{"compound": "chopinite magnesium orthophosphate", "space_group": "#14", "method": "r2SCAN", "shortest P–O bond length [Å]": 1.53, "shortest Mg–O bond length [Å]": 1.94}
{"compound": "K2Se5 (dipotassium pentaselenide)", "space_group": "#12", "method": "r2SCAN+rVV10", "Se–Se nearest-neighbor distance [Å]": 2.37, "shortest K–Se bond length [Å]": 3.31}
{"compound": "C22H32N6O6", "space_group": "P-1", "method": "r2SCAN+rVV10", "shortest H–N bond length [Å]": 1.02, "shortest H–O bond length [Å]": 1.04, "shortest C–H bond length [Å]": 1.08, "shortest C–O bond length [Å]": 1.23, "shortest C–N bond length [Å]": 1.33, "C–C nearest-neighbor distance [Å]": 1.39}
{"compound": "C10H10Br2Cl4CuN2", "space_group": "#2", "method": "r2SCAN+rVV10", "shortest N–H bond length [Å]": 1.03, "shortest H–C bond length [Å]": 1.08, "C–C nearest-neighbor distance [Å]": 1.38, "shortest C–Br bond length [Å]": 1.87, "shortest H–Cl bond length [Å]": 2.14, "shortest Cu–Cl bond length [Å]": 2.23}
{"compound": "Cu2 O4 Zn1", "space_group": "#57", "method": "r2SCAN", "shortest Cu–O bond length [Å]": 1.81, "shortest Zn–O bond length [Å]": 2.09}
{"compound": "Nd2Co3Ga9", "space_group": "Cmcm", "method": "r2SCAN", "shortest Co–Ga bond length [Å]": 2.52, "shortest Nd–Ga bond length [Å]": 3.00}
{"compound": "La2 O1 Pt2 Sc2", "space_group": "#139", "method": "r2SCAN", "shortest Sc–O bond length [Å]": 2.21, "shortest La–O bond length [Å]": 2.68, "shortest Sc–Pt bond length [Å]": 2.85}
{"compound": "BiCuTe2", "space_group": "Pnma", "method": "r2SCAN+rVV10", "shortest Cu–Te bond length [Å]": 2.55, "shortest Bi–Te bond length [Å]": 2.91}
{"compound": "Ca1 Ge7 Rh3", "space_group": "#167", "method": "r2SCAN", "shortest Rh–Ge bond length [Å]": 2.51, "shortest Ca–Rh bond length [Å]": 3.19}
{"compound": "Se2 Sn1 V1", "space_group": "#166", "method": "r2SCAN", "shortest V–Se bond length [Å]": 2.52, "shortest Sn–Se bond length [Å]": 2.93}
{"compound": "Ag1 Cl8 K3 Tl4", "space_group": "#166", "method": "r2SCAN+rVV10", "shortest Ag–Cl bond length [Å]": 2.88, "shortest K–Cl bond length [Å]": 3.05, "shortest Tl–Cl bond length [Å]": 3.15}
{"compound": "Cl2 Ni7 O18 Te6", "space_group": "#148", "method": "r2SCAN+U", "shortest Te–O bond length [Å]": 1.84, "shortest Ni–O bond length [Å]": 1.99, "shortest Ni–Cl bond length [Å]": 2.48}
{"compound": "Li1 N2 Pt1 Sr2", "space_group": "#47", "method": "r2SCAN", "shortest Pt–N bond length [Å]": 1.90, "shortest Li–N bond length [Å]": 2.01, "shortest Sr–N bond length [Å]": 2.61}
{"compound": "Ir3 Sm5", "space_group": "#130", "method": "r2SCAN", "shortest Sm–Ir bond length [Å]": 2.90}
{"compound": "Sc13Hf2", "space_group": "P-1", "method": "r2SCAN", "shortest Sc–Hf bond length [Å]": 2.87, "Sc–Sc nearest-neighbor distance [Å]": 2.91}
{"compound": "Pd2 Th1 Y1", "space_group": "#38", "method": "r2SCAN", "shortest Y–Pd bond length [Å]": 2.97, "Pd–Pd nearest-neighbor distance [Å]": 2.98, "shortest Th–Pd bond length [Å]": 3.00}
{"compound": "B2 Ru5 Si1 W2", "space_group": "#127", "method": "r2SCAN", "shortest Ru–B bond length [Å]": 2.16, "shortest Ru–Si bond length [Å]": 2.47, "shortest W–B bond length [Å]": 2.54}
{"compound": "La2Au2Sn", "space_group": "Immm", "method": "r2SCAN", "Au–Au nearest-neighbor distance [Å]": 2.81, "shortest Au–Sn bond length [Å]": 2.95, "shortest La–Au bond length [Å]": 3.21}
{"compound": "Ga1 Mn8 Nb3", "space_group": "#160", "method": "r2SCAN", "Mn–Mn nearest-neighbor distance [Å]": 2.43, "shortest Nb–Mn bond length [Å]": 2.84, "shortest Mn–Ga bond length [Å]": 2.87}
{"compound": "Cu2Se (dicopper selenide)", "space_group": "#96", "method": "r2SCAN", "shortest Cu–Se bond length [Å]": 2.38}
{"compound": "Ca1 Co1 Si3", "space_group": "#107", "method": "r2SCAN", "shortest Co–Si bond length [Å]": 2.23, "shortest Ca–Si bond length [Å]": 2.95}
{"compound": "Sr2ErPaBi4", "space_group": "P2/m", "method": "r2SCAN+rVV10", "shortest Pa–Bi bond length [Å]": 3.10, "shortest Er–Bi bond length [Å]": 3.14, "shortest Sr–Bi bond length [Å]": 3.36}
{"compound": "Ga1 In2 Ir1", "space_group": "#141", "method": "r2SCAN", "shortest Ir–Ga bond length [Å]": 2.39, "shortest Ir–In bond length [Å]": 2.58}
{"compound": "C9H24Cl2N2O", "space_group": "#2", "method": "r2SCAN+rVV10", "shortest H–O bond length [Å]": 0.98, "shortest H–N bond length [Å]": 1.04, "shortest C–H bond length [Å]": 1.09, "shortest H–Cl bond length [Å]": 2.03}
{"compound": "C2H2KN9", "space_group": "#14", "method": "r2SCAN+rVV10", "shortest N–H bond length [Å]": 1.01, "N–N nearest-neighbor distance [Å]": 1.28, "shortest C–N bond length [Å]": 1.32, "shortest K–N bond length [Å]": 2.76}
{"compound": "Nb6 Ta1 W5", "space_group": "#71", "method": "r2SCAN", "shortest Nb–W bond length [Å]": 2.79, "shortest Ta–Nb bond length [Å]": 2.82}
{"compound": "Cu1 Na3 Se2", "space_group": "#167", "method": "r2SCAN+rVV10", "shortest Cu–Se bond length [Å]": 2.23, "shortest Na–Se bond length [Å]": 2.93}
{"compound": "Au1 Ba2 Ge1", "space_group": "#63", "method": "r2SCAN", "Ge–Ge nearest-neighbor distance [Å]": 2.69, "shortest Ba–Au bond length [Å]": 3.25}
{"compound": "B1 Pt4 Y1", "space_group": "#191", "method": "r2SCAN", "shortest Pt–B bond length [Å]": 2.18, "Pt–Pt nearest-neighbor distance [Å]": 2.70, "shortest Y–Pt bond length [Å]": 3.10}
{"compound": "C16H12Br2CuN2O2", "space_group": "P-1", "method": "r2SCAN+rVV10", "shortest H–C bond length [Å]": 1.08, "shortest N–C bond length [Å]": 1.28, "shortest C–O bond length [Å]": 1.30, "C–C nearest-neighbor distance [Å]": 1.37, "shortest C–Br bond length [Å]": 1.90, "shortest Cu–O bond length [Å]": 1.91}
{"compound": "Cu1 O6 Rh3", "space_group": "#146", "method": "r2SCAN", "shortest Cu–O bond length [Å]": 1.98, "shortest Rh–O bond length [Å]": 2.01}
{"compound": "Au1 Cs1 Hg1", "space_group": "#51", "method": "r2SCAN", "Au–Au nearest-neighbor distance [Å]": 2.69, "shortest Au–Hg bond length [Å]": 3.00, "shortest Cs–Au bond length [Å]": 3.61}